r²SCAN gives a HfNiGe2(100) slab (Pmn21) (7.8 Å film) an average distance from each atom to its closest neighbor of 2.457 angstrom, a geometric slab thickness excluding atomic radii of 6.286 angstrom and a shortest interatomic distance d_min of 2.279 angstrom. HSE gives a Cd2Hg3S3Se2(010) slab (Imm2) (6.3 Å film) an average distance from each atom to its closest neighbor of 2.528 angstrom, a geometric slab thickness excluding atomic radii of 4.638 angstrom and a shortest interatomic distance d_min of 2.472 angstrom. HSE gives the (010) surface of InGa4AlSb6 (Cm) (13.1 Å film) an average distance from each atom to its closest neighbor of 2.654 angstrom, a geometric slab thickness excluding atomic radii of 11.75 angstrom and a shortest interatomic distance d_min of 2.606 angstrom. GGA-PBEsol predicts that the (100) surface of Ca2Pt2Pd2P3 (I-4m2) (8.2 Å film) has an average distance from each atom to its closest neighbor of 2.459 angstrom, a geometric slab thickness excluding atomic radii of 6.519 angstrom and a shortest interatomic distance d_min of 2.244 angstrom.